DFT (PBE) predicts that SnGeSi₄O₁₂ (C2) (+2% biaxial strain in the (001) plane) has a volume per atom of 15 Å3/atom.